Calculated properties

## Ba3HgN2O (P4/mmm)
HSE06 results
lowest Γ-point phonon frequency excluding acoustic modes (imaginary reported as negative): 37.98 1/cm

## hexagonal Co<sub>3</sub>Ga<sub>2</sub>Sr (P6/mmm), on the lattice of SrIr3Ga2
PBEsol results
lowest Γ-point phonon frequency excluding acoustic modes (imaginary reported as negative): 34.43 1/cm

## orthorhombic FO<sub>2</sub>Ta (Imma)
PBEsol results
lowest Γ-point phonon frequency excluding acoustic modes (imaginary reported as negative): 25.30 1/cm
relative permittivity ε<sub>r</sub> (electronic contribution, averaged over directions): 4.330
orientationally averaged refractive index in the long-wavelength limit: 2.081

## Al2S2IBr (Cm), +2.4% shear strain between [010] and [100]
HSE06+D3 results
lowest Γ-point phonon frequency excluding acoustic modes (imaginary reported as negative): 34.23 1/cm